Computed values

TaSi₃C₂Ge₂ [P3m1, #156] / PBEsol / average DOS within approximately ±0.2 eV of the Fermi level 0.426 states/eV per atom
elemental silver, thin (0001)-oriented layer, about 7 Å thick, with Pd for the outermost Ag / r2SCAN+SOC / average DOS within approximately ±0.2 eV of the Fermi level 0.723 states/eV per atom
(100) NiCoFe surface [Imm2, #44], 6.0 Å film / optB88-vdW / average DOS within approximately ±0.2 eV of the Fermi level 1.126 states/eV per atom / spin polarization P close to the Fermi level -53.95 % / maximum site-projected spin moment 2.779 μ_B
Cu2STe [P4mm], sheet, 3 layers / PBE+D3(BJ) / average DOS within approximately ±0.2 eV of the Fermi level 0.635 states/eV per atom
(100) tetratantalum hafnium pentacarbide surface [C2/m, #12], 18.2 Å film / PBEsol / average DOS within approximately ±0.2 eV of the Fermi level 0.330 states/eV per atom
CrTiO₄ [Cmmm, #65] / PBE / average DOS within approximately ±0.2 eV of the Fermi level 0.281 states/eV per atom / spin polarization P close to the Fermi level 100 % / maximum site-projected spin moment 1.989 μ_B
MoFeCuMg [P4mm], (110) surface, 7.5 Å film / PBE / average DOS within approximately ±0.2 eV of the Fermi level 0.755 states/eV per atom / spin polarization P close to the Fermi level -26.44 % / maximum site-projected spin moment 2.640 μ_B
(101̄0) GaYMg surface [P6̄2m, #189], 6.2 Å film / PBEsol / average DOS within approximately ±0.2 eV of the Fermi level 1.025 states/eV per atom
(010) Al₂InLu₂As surface [Amm2, #38], 8.4 Å film / PBE / average DOS within approximately ±0.2 eV of the Fermi level 0.334 states/eV per atom
(110) Ni₂CoFe₂ surface [I4mm, #107], 5.2 Å film / PBEsol / average DOS within approximately ±0.2 eV of the Fermi level 1.087 states/eV per atom / spin polarization P close to the Fermi level -69.30 % / maximum site-projected spin moment 2.942 μ_B
(112̄0) La₂CCl surface [R3̄m, #166], 5.7 Å film / PBE / average DOS within approximately ±0.2 eV of the Fermi level 0.865 states/eV per atom
(010) NiPtV surface [Imm2, #44], 5.5 Å film / PBE / average DOS within approximately ±0.2 eV of the Fermi level 1.685 states/eV per atom
HfNi4As2, (001) film, about 8 Å thick (on the ordered crystal's own axes), with Fe for the outermost Ni / revPBE / average DOS within approximately ±0.2 eV of the Fermi level 0.940 states/eV per atom / spin polarization P close to the Fermi level -61.56 % / maximum site-projected spin moment 2.688 μ_B
(010) MoWTa₂N₄ surface [Cm, #8], 7.6 Å film / r²SCAN / average DOS within approximately ±0.2 eV of the Fermi level 0.385 states/eV per atom
rock salt europium(II) oxide / r²SCAN (remark: doubtful) / average DOS within approximately ±0.2 eV of the Fermi level 0.562 states/eV per atom / spin polarization P close to the Fermi level 82.16 %
(110) Si₂SnGe surface [P4/mmm, #123], 13.6 Å film / PBEsol (remark: doubtful) / average DOS within approximately ±0.2 eV of the Fermi level 0.533 states/eV per atom
(112̄0) CuAl surface [R3̄m, #166], 5.5 Å film / PBEsol / average DOS within approximately ±0.2 eV of the Fermi level 0.455 states/eV per atom
(001) Ta₄N₅ surface [I4/m, #87], 6.4 Å film / PBEsol / average DOS within approximately ±0.2 eV of the Fermi level 0.332 states/eV per atom
(101̄0) AgAu surface [R3̄m, #166], 6.8 Å film / PBE / average DOS within approximately ±0.2 eV of the Fermi level 0.365 states/eV per atom
Zr2AlN [P63/mmc], (10-10) surface, 14.1 Å film / PBEsol / average DOS within approximately ±0.2 eV of the Fermi level 0.621 states/eV per atom
FeNi2Zn [Pmmm], (110) surface, 4.1 Å film / PBEsol / average DOS within approximately ±0.2 eV of the Fermi level 0.520 states/eV per atom / spin polarization P close to the Fermi level -24.55 % / maximum site-projected spin moment 2.918 μ_B
D03 CoFe₃ [Fm3̄m, #225] / LDA / average DOS within approximately ±0.2 eV of the Fermi level 0.472 states/eV per atom / ⟨v_F⟩ 4.801 10⁵ m/s / spin polarization P close to the Fermi level -26.99 % / maximum site-projected spin moment 2.694 μ_B
(112̄0) Mo₂WN₃ surface [P6̄m2, #187], 7.1 Å film / PBEsol / average DOS within approximately ±0.2 eV of the Fermi level 0.610 states/eV per atom
FeCo, thin (112̄0)-oriented layer, about 9 Å thick, with Mo for the outermost Fe / r2SCAN+rVV10 (remark: doubtful) / average DOS within approximately ±0.2 eV of the Fermi level 0.899 states/eV per atom / spin polarization P close to the Fermi level -24.55 % / maximum site-projected spin moment 2.806 μ_B
C49 HfSi2 [Cmcm], (001) surface, 5.5 Å film / r²SCAN (remark: doubtful) / average DOS within approximately ±0.2 eV of the Fermi level 0.413 states/eV per atom
CuCo [P3̄m1, #164] / PBE / average DOS within approximately ±0.2 eV of the Fermi level 0.519 states/eV per atom / ⟨v_F⟩ 5.016 10⁵ m/s / spin polarization P close to the Fermi level -39.94 % / maximum site-projected spin moment 1.730 μ_B / Hill shear modulus 73.52 GPa / Young's modulus (Voigt–Reuss–Hill average) 193.7 GPa
rutile ruthenium oxide / PBEsol / average DOS within approximately ±0.2 eV of the Fermi level 0.599 states/eV per atom
Al₂TaSc [Pmn2₁, #31] / PBEsol / average DOS within approximately ±0.2 eV of the Fermi level 0.628 states/eV per atom
3R-niobium disulphide, 2D sheet, 5 layers / rev-vdW-DF2 / average DOS within approximately ±0.2 eV of the Fermi level 0.892 states/eV per atom
YCBr [C2/m, #12] / PBE / average DOS within approximately ±0.2 eV of the Fermi level 0.276 states/eV per atom
(110) CsCl-type iron monoaluminide surface, 4.1 Å film / PBE / average DOS within approximately ±0.2 eV of the Fermi level 0.985 states/eV per atom / spin polarization P close to the Fermi level -48.25 % / maximum site-projected spin moment 2.268 μ_B
δ′-niobium mononitride [P6₃/mmc, #194] / LDA / average DOS within approximately ±0.2 eV of the Fermi level 0.209 states/eV per atom / ⟨v_F⟩ 4.539 10⁵ m/s